{"formula": "thortveitite-type Mn2P2O7", "case": "Bi incorporated on the Mn sublattice, 1 out of 8", "xc": "r2SCAN", "remark": "not the ground state", "lattice constant a [Å]": 6.751, "lattice constant b [Å]": 8.720, "lattice constant c [Å]": 4.527, "mean distance from the doped site to its 6 nearest neighbours [Å]": 2.536, "change in volume per atom [%]": 3.163}
{"formula": "SnGe5", "sg": "P21/m", "case": "Si substituting for Sn, 1 in 8", "xc": "r2SCAN", "lattice constant a [Å]": 7.119, "lattice constant b [Å]": 4.102, "lattice constant c [Å]": 10.05, "mean distance from the doped site to its 4 nearest neighbours [Å]": 2.429, "change in volume per atom [%]": -1.330}
{"formula": "titanium boride Ti5B6", "sg": "Cmmm", "case": "Mo incorporated on the Ti sublattice (site 3 of 3), 1 out of 20", "xc": "r2SCAN", "lattice constant a [Å]": 3.037, "lattice constant b [Å]": 22.19, "lattice constant c [Å]": 3.255, "mean distance from the doped site to its 7 nearest neighbours [Å]": 2.368, "change in volume per atom [%]": -0.395}
{"formula": "indium copper iron selenide InCuFe2Se4", "sg": "I-42m", "case": "Cd incorporated on the In sublattice, 1 out of 4", "xc": "r2SCAN", "lattice constant a [Å]": 5.670, "lattice constant c [Å]": 11.64, "mean distance from the doped site to its 4 nearest neighbours [Å]": 2.630, "change in volume per atom [%]": -0.382}
{"formula": "Ti6CSb2", "sg": "P-62m", "case": "Cl incorporated on the C sublattice, 1 out of 6", "xc": "r2SCAN", "lattice constant a [Å]": 7.010, "lattice constant c [Å]": 3.453, "mean distance from the doped site to its 9 nearest neighbours [Å]": 2.536, "change in volume per atom [%]": 1.092}
{"formula": "potassium iridium sulfide KIrS2", "sg": "P-3m1", "xc": "HSE06", "lattice constant a [Å]": 3.672, "lattice constant c [Å]": 6.930, "density [g/cm³]": 6.063, "mean distance to the nearest neighbour [Å]": 2.590, "shortest distance between two atoms [Å]": 2.402}
{"formula": "SrCu2B2O6", "sg": "I4/mcm", "case": "Ag incorporated on the Cu sublattice, 1 out of 8", "xc": "r2SCAN", "remark": "not the ground state", "lattice constant a [Å]": 9.085, "lattice constant c [Å]": 6.637, "mean distance from the doped site to its 4 nearest neighbours [Å]": 2.097, "change in volume per atom [%]": 1.339}
{"formula": "Ba-Mg-Al compound Ba3Mg2Al7", "sg": "R-3m", "case": "Cd incorporated on the Al sublattice (6-fold site), 1 out of 28", "xc": "r2SCAN", "lattice constant a [Å]": 6.026, "lattice constant c [Å]": 28.55, "mean distance from the doped site to its 6 nearest neighbours [Å]": 3.021, "change in volume per atom [%]": 0.616}